DFT results

Crystal  System  Method  Remark  Forward barrier [eV]  Reverse barrier [eV]  Reaction energy (final less initial state) [eV]
normal Si-Si bond close to the Si(001)/SiO<sub>2</sub> interface in model 3  1.6 Å into the Si from interface 1, total charge 0, reaction: Si-Si + HF → Si-F + H-Si  HISS  one path at one site in one model; an end point may not be fully relaxed; not checked against measurements  2.02  2.24  -0.22